Simulation summary

formula, space group, system, functional, remark, result
diarsenic trioxide (As2O3), -, "germanium incorporated on the arsenic sublattice (site 2 of 2) in a sheet, substituted fraction x = 1/8", r²SCAN, -, total spin moment ms of the cell 1 μ_B; maximum atom-resolved spin moment 0.144 μ_B
NbMo2SSe5, Cm, "sheet, 2 layers", HSE06+D3(BJ), -, electronic density of states near the Fermi level (within about 0.2 eV) 0.270 states/eV per atom
hexagonal Al3PdCa3Ge2, P-62m, -, HSE, doubtful: it includes the strain energy of another functional's geometry, formation energy -0.68 eV/atom
cubic CrTa3, Fm-3m, -, AM05, -, electronic density of states near the Fermi level (within about 0.4 eV) 1.229 states/eV per atom
rhombohedral HgCd6Te7, R3m, "neutral tellurium-on-cadmium antisite (site 5 of 6), 42-atom host supercell, chemical potentials taken from the elemental phases", MACE-MPA-0 (machine-learned potential), -, defect formation enthalpy ΔHf 1.96 eV
tetragonal Ga2AuRh2MnTi2, P-4m2, -, PET-OMat-S (machine-learned potential), -, atomic volume 14.5 Å³ per atom
cubic CoMnTiGe, F-43m, "neutral cobalt-on-germanium antisite, 32-atom host supercell, chemical potentials taken from the elemental phases", MACE-MPA-0 (machine-learned potential), -, defect formation enthalpy ΔHf 1.24 eV
Sb6S4Te5, -, "neutral tellurium-on-sulfur antisite (site 1 of 4) in a sheet, 30-atom supercell", MS0, doubtful, electron affinity 4.13 eV
tetragonal NbHf3CN2, I4mm, "titanium incorporated on the hafnium sublattice (4-fold site), substituted fraction x = 1/15", GGA-PBEsol, -, substitutional energy -0.03 eV
monoclinic ZnSn3Cd2O6, Cm, "neutral interstitial copper atom, 24-atom host supercell, chemical potentials taken from the elemental phases", r2SCAN+D3(BJ), -, defect formation enthalpy ΔHf 1.61 eV
rhombohedral ordered Cs0.5K0.5O4Cl, R-3m, -, HSE, -, atomic volume 17.9 Å³ per atom
tetragonal plutonium oxyfluoride (PuOF), P4/nmm, "(100) face, 5.9 Å thin film", GGA-PBEsol, -, magnetic moment 1.67 μB/atom
monoclinic PdTa2Se6, C2/m, "neutral tantalum-on-palladium antisite, 45-atom host supercell, chemical potentials taken from the elemental phases", MACE-MPA-0 (machine-learned potential), doubtful: it includes the strain energy of another functional's geometry, defect formation enthalpy ΔHf 0.41 eV
monoclinic ordered Hf0.5Zr1.5TaWSi2, Pm, -, GGA-PBEsol, -, electronic density of states near the Fermi level (within about 0.4 eV) 0.300 states/eV per atom; enthalpy of mixing ΔH_mix from the Pmn21 end members Hf2TaWSi2 and Zr2TaWSi2 0.054 meV atom⁻¹
tetragonal Au2RuY3, P4/mmm, "neutral missing gold atom, 24-atom host supercell, chemical potentials taken from the elemental phases", GGA-PBEsol, doubtful, defect formation enthalpy ΔHf 1.93 eV
orthorhombic Cd2BeO3, Cmc21, "(110) face, 15.0 Å thin film", r²SCAN, -, calculated lowest direct band-gap energy E_dir 0.832 eV
cubic Ru4CeP12, Im-3, "neutral missing ruthenium atom, 34-atom host supercell, chemical potentials taken from the elemental phases", r²SCAN, doubtful: it includes the strain energy of another functional's geometry, defect formation enthalpy ΔHf 5.76 eV
tetragonal Pd4CaGe2, P42/mnm, -, optB88-vdW, -, electronic density of states near the Fermi level (within about 0.4 eV) 0.455 states/eV per atom
Zr6AuSn, Pm-3, "neutral Zr vacancy, 32-atom cell", GGA-PBEsol, -, electronic density of states near the Fermi level (within about 0.4 eV) 0.966 states/eV per atom
rhombohedral ordered FeSi0.875Ge0.125, R3, -, GGA-PBEsol, -, bulk modulus B0 233 GPa
cubic BiInMg, F-43m, "(110) face, 12.4 Å thin film", HSE, doubtful: it includes the strain energy of another functional's geometry, γ_surf 0.51 J m⁻²
hexagonal ordered Nb2BSn0.5Ge0.5, P-6m2, "(11-20) face, 4.9 Å thin film", GGA-PBEsol, doubtful, electronic density of states near the Fermi level (within about 0.2 eV) 0.683 states/eV per atom
trigonal Bi2CeLi3, P-3m1, "(10-10) face, 12.1 Å thin film", HSE, -, electron affinity 3.66 eV
tetragonal AlNb4B, P4/mcc, "(101) face, 3.9 Å thin film", MACE-MPA-0 (machine-learned potential), -, γ_surf 2.27 J m⁻²